formula & system & functional & remark & result \\
\hline
Me-amd adsorbed on Si-terminated NiSi2(111) precovered with 5.2 Cl per nm² & 1.15 nm² cell, Me-amd: N,N'-dimethylacetamidinate & optB88-vdW//rev-vdW-DF2 & the same calculation in rev-vdW-DF2 missed its lab check on clean surfaces & energy of formation from CH4(g), NH3(g) and H2(g) 2.38 eV; adsorption energy penalty vs. the clean surface (positive = weaker binding) -0.51 eV \\
adsorbed cyclic C(CHCH)CHCHCHCH on the RuAl(110) surface exposing both Al and Ru & - & r2SCAN+rVV10//rev-vdW-DF2 & the same calculation in rev-vdW-DF2 missed its lab check; the slab's lower magnetic state isn't used & reaction energy of formation from gaseous CH4 and gaseous H2 6.84 eV \\